* ZnBaBO3F (P-6, hexagonal), v_O[0], 28-atom host supercell: PBE mean outward displacement of first-shell atoms from the defect site -0.186 Å, largest displacement of a host atom 0.418 Å